Simulation summary

| compound | space group | case | method | remark | result |
|---|---|---|---|---|---|
| BaLaTe2 | R-3m | (11-20) surface, 11.6 Å film | HSE06 | doubtful | average DOS within approximately ±0.2 eV of the Fermi level 0.445 states/eV per atom |
| ordered Si₀.₅Ge₀.₅ | P6₃mc | Mn substituting for Si (MnSi) (site 1 of 3), 1 out of 18 | PBEsol | doubtful: the moment doesn't fit the electron count, so bands are partly filled on this k-mesh | total magnetization of the cell 3.444 Bohr magnetons; highest spin moment of any atom 3.042 Bohr magnetons |
| PdAu₆ | P4/mmm | Hg substituting for Au (HgAu) (10-fold site), 1 out of 24 | r2SCAN | - | substitution energy E_sub -0.18 eV |
| Pd₃NiGe₈ | C2 | - | PBEsol | - | formation energy per atom -0.27 eV per atom |